1. amorphous In-Ga-Zn-O (In:Ga:Zn = 1:4:1), Ga atom (bonded to 5 O at 1.85 to 1.97 Å), quenched sample no. 8, free of defects: LAK on r2SCAN geometries (remark: such values missed their lab check; a learned potential made the glass) quadrupole interaction constant C_Q of the ⁷¹Ga nucleus 19.8 MHz
2. c-elemental silicon, Siᵢ-Bi(Si), μ_tot(q = +1) = 0 μB, μ_tot(q = 0) = 1 μB, q = 0 in a metastable atomic configuration: HISS (remark: such values missed their lab check) vertical emission energy for radiative capture of an electron by the defect in charge state +1 0.16 eV, vertical photoionization energy for electron emission from charge state 0 0.31 eV, vertical optical emission energy, defect to valence band, charge 0 before capture 1.11 eV, vertical valence-band-to-defect transition energy, initial charge +1 1.26 eV
3. pre-reactive complex for gas-phase ligand exchange between RhF₆ and BCl₃ to form RhClF₅ and BCl₂F, spin multiplicity 4: ωB97M-V//ωB97X-D3(BJ) (remark: not checked against measurements) H(298 K) − ΣH(free reactants, 298 K) -126.2 kJ mol⁻¹
4. the reaction CHC* → C2* + H* on Al-terminated NiAl(100): r2SCAN+rVV10//rev-vdW-DF2 (remark: the same calculation in rev-vdW-DF2 missed its lab check) activation barrier relative to the adsorbed reactant 1.19 eV
5. AlSc (Pm3̄m), vacancy-mediated migration of chromium, on the Al sublattice, in a pair with one Al vacancy: r2SCAN net Bader charge of the Cr atom in the transition state -1.02 e, m_Cr at the TS 3.48 μ_B, relaxation volume ΔV_rel at the transition state 9.7 Å³, minimum Cr-Sc distance at the transition state 2.86 Å, minimum Cr-Al distance at the transition state 3.12 Å
6. β-Si₃N₄(0001) surface terminated with 6.0 NH₂ and 6.0 NH per nm², band of the antisymmetric Si-N stretch of NH bonded to two Si (one mode per cell) at the reacting site after the step N-H* + Si(nPr)(OMe)3 → N-Si(nPr)(OMe)2* + MeOH, A_cell = 1.5 nm²: r2SCAN+rVV10 (remark: the product may have lower forms) avg. bond length (stretching bonds) 1.713 Å, Cartesian IFC between the bonded atoms in the bond direction 20.2 eV/Å², assigned motion's contribution to the vibrational band 79 %
7. amorphous In-Zn-O with In:Zn = 1:5, O atom (neighbours In at 2.01 Å (which has 4 O), Zn at 2.01 Å (4 O), Zn at 2.12 Å (4 O), Zn at 2.27 Å (4 O); 2.29 Å from the defect) at an O vacancy (charge 0; the missing O was bonded to 1 In and 3 Zn; nearest metals Zn at 1.7 Å, Zn at 1.9 Å, Zn at 2.0 Å, In at 2.6 Å and Zn at 3.1 Å): LAK with a full core hole on r2SCAN geometries (remark: such values missed their lab check; a learned potential made the glass; it may ionize in a larger cell) O K-edge XAS onset shift vs. the same atom in the defect-free structure -0.83 eV, E_centroid(with defect) − E_centroid(without defect) for the same atom's O K-edge absorption -0.54 eV
8. breaking of the SiH(OH)-SiH₂ Si-Si bond of the cyclic cluster SiH(OH)(SiH₂)₅ by HF₂⁻ in water (amorphous silicon modelled as a ring cluster), 3 additional explicit water molecules, 1 M etchant, associative mechanism: B3LYP-D4/C-PCM (remark: this method missed its lab check) Gibbs free energy increase at 25 °C between the two points that define the ωB97M-V barrier 78.6 kJ mol⁻¹
9. amorphous HfO₂ on an amorphous SiO₂ substrate, Si atom (bonded to 4 O at 1.61 to 1.66 Å; bonded to the added O; 0.9 Å into the amorphous SiO2 from the interface) at interstitial O (charge -2; 0.3 Å into the amorphous SiO2 from the interface) in a stack: HSE06 (remark: one small model of the interface; includes a wider rearrangement of the stack; atoms move off their sites) ground-state intrinsic atomic orbital (IAO) charge on the silicon atom 1.79 e
10. gas-phase adduct of RuCl₄ with N₂H₄ preceding oxidative addition to form Ru(NH₂)₂Cl₄, multiplicity = 1: ωB97M-V//ωB97X-D3(BJ) (remark: not checked against measurements; a ground state's spin is unsure; spin-contaminated) H(298 K) − ΣH(free reactants, 298 K) -125.7 kJ mol⁻¹
11. α-cristobalite SiO2(101) with 4.9 Si-H per nm², surface O atom (bonded to Si, and to O of the adsorbate; 1.3 Å below the adsorbate-free surface's top heavy atom) beside adsorbed atomic O, coverage 0.61 per nm²: r2SCAN ΔSCF on r2SCAN+rVV10 geometries (remark: its lab check passed, but had no case like this; at best metastable, as a reacted form is lower; a bond of the surface opens; less sure, as electrons probably drifted into a level that the hole pulls down) O 1s core ionization energy (relative to the vacuum level of the surface with no adsorbate, calibrated using one experimental peak) 538.85 eV, O 1s binding energy shift relative to the substrate peak 1.12 eV, final-state component of the O 1s CLS (referenced to the substrate line) -0.40 eV
12. BaTiO₃ perovskite, Ba site shared with 1 La and 1 K per 8 formula units, lowest-energy config. found, stress = 0, SG Cm, pseudocubic a ≤ b ≤ c: r2SCAN+rVV10 (remark: not checked against measurements) a-axis length 3.975 Å, unit cell parameter b 3.975 Å, c-axis lattice constant 3.985 Å, V_cell/Z 62.96 Å³, average cation–anion–cation bond angle between linked octahedra 172.4 degrees, largest absolute difference between a cell angle and 90° 0.1 degrees
13. cubic gallium monoarsenide, Pd(Ga), charge 0, spin 3/2, about Td symmetry, nucleus: Ga with 4 As at 2.45 Å, 8.01 Å from the atom with the most spin, mean of 12 alike: DD-PBE0 on HSE06 geometries (remark: the ground state is unsure; the isotropic part lacks core polarization) Fermi contact term for ⁶⁹Ga 5.40 MHz, Ga-69 dipolar hyperfine constant A_dip (A∥ = A_iso + 2A_dip) 0.66 MHz
14. amorphous In-Zn oxide (In:Zn = 1:1), O atom (bonded to 1 In and 3 Zn; 2.88 Å from the defect) at an O vacancy holding two H (charge 0; as two H on metals; the missing O was bonded to 3 In; nearest metals In at 1.9 Å, In at 2.3 Å, In at 2.4 Å, Zn at 3.2 Å and Zn at 3.3 Å): r2SCAN (remark: such values missed their lab check; a learned potential made the glass; includes a lasting rearrangement of the glass) electric quadrupole coupling constant C_Q of the O-17 nucleus 1.29 MHz, EFG tensor asymmetry 0.49
15. AlTiN₂ (I4₁/amd), B trapped at a vacancy of Ti: r2SCAN+rVV10 on rescaled r2SCAN geometries (remark: not checked against measurements; the lone vacancy reconstructs, with one Al atom moved from its own site to a site of Ti) log10 of the vacancy concentration per host atom required to trap 50% of the B at 100 °C -55.9, log10 of the vacancy concentration per host atom required to trap 50% of the B at 400 °C -31.0, log10 of the vacancy concentration per host atom required to trap 50% of the B at 800 °C -19.5
16. monoclinic zirconium(IV) oxide, F(O)-Cl(O), charge -1, spin 1/2, on the O site with 3 Zr at a mean 2.09 Å and the O site with 3 Zr at a mean 2.09 Å, about C1 symmetry, nucleus: Zr with 5 O at 2.11 to 2.27 Å, 1 F at 2.35 Å and 1 Cl at 2.41 Å, 4.52 Å from the atom with the most spin: DD-PBE0 on HSE06 geometries (remark: not checked against measurements; this charge is never the stable one) e²qQ/h (⁹¹Zr) -42.3 MHz